DFT results

| crystal | symmetry | theory | volume [Å³/atom] |
|---|---|---|---|
| Y₁₂Co₆Te | Im3̄, #204 | r2SCAN | 24.4 |